Calculated properties

formula	system	functional	remark	energy change on moving the solute from a substitutional site in bulk Ir to the most stable segregation site [eV]
interfacial P in the Ir(111)/Ti-TiN(111) coincidence interface (Ti-terminated TiN)	one solute atom per 1.02 nm², matched at 16:13 surface cells, rotated by 13.9°, TiN strained by 0.8% and 0.8%	RPBE	not checked against measurements; an idealized interface, with no sites tried inside the TiN	-0.98
Cu at the Σ3 (111)[1-10] symmetric tilt grain boundary in fcc Ir	one solute atom per 0.77 nm²	DFT (r2SCAN)	this method missed its lab check	-0.22